DFT results

crystal; space group; case; theory; calculated band gap [eV]
monoclinic CdPb2Sn3Te5Se; Cm; on the lattice of MgPb2Sn3Te5Se; PBEsol; 0.0